{"formula": "gaseous Ge(NMe2)2", "case": "name: bis(dimethylamido)germanium", "xc": "binary-encounter-Bethe (BEB) theory on G0W0 levels//ωB97X-D3(BJ)", "remark": "not checked against measurements", "total electron-impact ionization cross section at 8 eV [Å²]": 0.0186, "total electron-impact ionization cross section at 10 eV [Å²]": 0.739, "total electron-impact ionization cross section at 12 eV [Å²]": 1.84, "total electron-impact ionization cross section at 15 eV [Å²]": 3.97, "total electron-impact ionization cross section at 20 eV [Å²]": 8.67, "total electron-impact ionization cross section at 30 eV [Å²]": 15.3}
{"formula": "gaseous HfCpCl", "case": "name: chloro(cyclopentadienyl)hafnium", "xc": "binary-encounter-Bethe (BEB) theory on G0W0 levels//ωB97X-D3(BJ)", "remark": "not checked against measurements; a ground state's spin is unsure; spin-contaminated", "total electron-impact ionization cross section at 8 eV [Å²]": 0.694, "total electron-impact ionization cross section at 10 eV [Å²]": 1.65, "total electron-impact ionization cross section at 12 eV [Å²]": 3.07, "total electron-impact ionization cross section at 15 eV [Å²]": 5.87, "total electron-impact ionization cross section at 20 eV [Å²]": 10.4, "total electron-impact ionization cross section at 30 eV [Å²]": 16.3}
{"formula": "gaseous SbEt2", "case": "name: diethylantimony", "xc": "binary-encounter-Bethe (BEB) theory on G0W0 levels//ωB97X-D3(BJ)", "remark": "not checked against measurements", "total electron-impact ionization cross section at 8 eV [Å²]": 0.0835, "total electron-impact ionization cross section at 10 eV [Å²]": 0.750, "total electron-impact ionization cross section at 12 eV [Å²]": 1.84, "total electron-impact ionization cross section at 15 eV [Å²]": 3.94, "total electron-impact ionization cross section at 20 eV [Å²]": 8.08, "total electron-impact ionization cross section at 30 eV [Å²]": 13.6}
{"formula": "gaseous Si(NEt2)2", "case": "name: bis(diethylamido)silicon", "xc": "binary-encounter-Bethe (BEB) theory on G0W0 levels//ωB97X-D3(BJ)", "remark": "not checked against measurements", "total electron-impact ionization cross section at 8 eV [Å²]": 0.0637, "total electron-impact ionization cross section at 10 eV [Å²]": 0.907, "total electron-impact ionization cross section at 12 eV [Å²]": 2.07, "total electron-impact ionization cross section at 15 eV [Å²]": 5.29, "total electron-impact ionization cross section at 20 eV [Å²]": 12.5, "total electron-impact ionization cross section at 30 eV [Å²]": 22.9}
{"formula": "gaseous In(NMe3)", "case": "name: (trimethylamine)indium", "xc": "binary-encounter-Bethe (BEB) theory on G0W0 levels//ωB97X-D3(BJ)", "remark": "not checked against measurements", "total electron-impact ionization cross section at 8 eV [Å²]": 2.26, "total electron-impact ionization cross section at 10 eV [Å²]": 3.34, "total electron-impact ionization cross section at 12 eV [Å²]": 4.37, "total electron-impact ionization cross section at 15 eV [Å²]": 5.94, "total electron-impact ionization cross section at 20 eV [Å²]": 9.05, "total electron-impact ionization cross section at 30 eV [Å²]": 13.5}
{"formula": "gaseous Fe(chd)(CO)2", "case": "name: dicarbonyl(1,3-cyclohexadiene)iron", "xc": "binary-encounter-Bethe (BEB) theory on G0W0 levels//ωB97X-D3(BJ)", "remark": "not checked against measurements; a ground state's spin is unsure", "total electron-impact ionization cross section at 8 eV [Å²]": 0.0252, "total electron-impact ionization cross section at 10 eV [Å²]": 0.761, "total electron-impact ionization cross section at 12 eV [Å²]": 1.67, "total electron-impact ionization cross section at 15 eV [Å²]": 3.84, "total electron-impact ionization cross section at 20 eV [Å²]": 8.80, "total electron-impact ionization cross section at 30 eV [Å²]": 16.6}
{"formula": "gaseous TeMe(NHMe)", "case": "name: methyl(methylamido)tellurium", "xc": "binary-encounter-Bethe (BEB) theory on G0W0 levels//ωB97X-D3(BJ)", "remark": "not checked against measurements", "total electron-impact ionization cross section at 8 eV [Å²]": 0.0410, "total electron-impact ionization cross section at 10 eV [Å²]": 0.887, "total electron-impact ionization cross section at 12 eV [Å²]": 1.98, "total electron-impact ionization cross section at 15 eV [Å²]": 3.76, "total electron-impact ionization cross section at 20 eV [Å²]": 7.08, "total electron-impact ionization cross section at 30 eV [Å²]": 11.4}
{"formula": "gaseous ZnH", "case": "name: zinc monohydride", "xc": "binary-encounter-Bethe (BEB) theory on G0W0 levels//ωB97X-D3(BJ)", "remark": "not checked against measurements", "total electron-impact ionization cross section at 8 eV [Å²]": 0.0370, "total electron-impact ionization cross section at 10 eV [Å²]": 0.383, "total electron-impact ionization cross section at 12 eV [Å²]": 0.736, "total electron-impact ionization cross section at 15 eV [Å²]": 1.37, "total electron-impact ionization cross section at 20 eV [Å²]": 2.23, "total electron-impact ionization cross section at 30 eV [Å²]": 3.30}
{"formula": "gaseous ZrO", "case": "name: zirconium monoxide", "xc": "binary-encounter-Bethe (BEB) theory on G0W0 levels//ωB97X-D3(BJ)", "remark": "not checked against measurements; a ground state's spin is unsure; spin-contaminated", "total electron-impact ionization cross section at 8 eV [Å²]": 0.486, "total electron-impact ionization cross section at 10 eV [Å²]": 1.39, "total electron-impact ionization cross section at 12 eV [Å²]": 2.14, "total electron-impact ionization cross section at 15 eV [Å²]": 3.48, "total electron-impact ionization cross section at 20 eV [Å²]": 5.05, "total electron-impact ionization cross section at 30 eV [Å²]": 6.62}
{"formula": "gaseous Ta(NH2)2", "case": "name: diamidotantalum", "xc": "binary-encounter-Bethe (BEB) theory on G0W0 levels//ωB97X-D3(BJ)", "remark": "not checked against measurements", "total electron-impact ionization cross section at 8 eV [Å²]": 0.911, "total electron-impact ionization cross section at 10 eV [Å²]": 2.11, "total electron-impact ionization cross section at 12 eV [Å²]": 3.43, "total electron-impact ionization cross section at 15 eV [Å²]": 5.25, "total electron-impact ionization cross section at 20 eV [Å²]": 7.84, "total electron-impact ionization cross section at 30 eV [Å²]": 10.8}
{"formula": "gaseous ReS", "case": "name: rhenium monosulfide", "xc": "binary-encounter-Bethe (BEB) theory on G0W0 levels//ωB97X-D3(BJ)", "remark": "not checked against measurements; a ground state's spin is unsure", "total electron-impact ionization cross section at 8 eV [Å²]": 0.0233, "total electron-impact ionization cross section at 10 eV [Å²]": 0.608, "total electron-impact ionization cross section at 12 eV [Å²]": 1.91, "total electron-impact ionization cross section at 15 eV [Å²]": 4.04, "total electron-impact ionization cross section at 20 eV [Å²]": 6.62, "total electron-impact ionization cross section at 30 eV [Å²]": 9.54}